First-principles data

| Compound | System | Theory | Remark | Result |
|---|---|---|---|---|
| H–H bond cleavage (H2* → 2 H*) on Mo(110) at a Cp precoverage of 2.3 per nm² | in-plane cell area 1.75 nm² | harmonic transition-state theory on RPBE//rev-vdW-DF2 | an adsorbed state may be short-lived | log10 of the rate constant of the forward reaction in s⁻¹ at 200 °C 13.0; log10 of the rate constant of the forward reaction in s⁻¹ at 300 °C 13.1; log10 of the rate constant of the forward reaction in s⁻¹ at 400 °C 13.1 |
| the reaction Ru(EtCp)* + O* → Ru(cyclo[C(CH2CH3)CCHCHCH])* + OH* on Ru(10-15) | - | harmonic transition-state theory on r2SCAN+rVV10//rev-vdW-DF2 | the same calculation in rev-vdW-DF2 missed its lab check on barriers; the barrier may be far too high, as the path may not begin at the reactant's lowest pose | log10(kf/s⁻¹) at 200 °C, per site at unit coverages -3.2; log10(kf/s⁻¹) at 300 °C, per site at unit coverages -0.3; log10(kf/s⁻¹) at 400 °C, per site at unit coverages 1.7; log10(k_rev/s⁻¹) at 300 °C, per site at unit coverages 3.5 |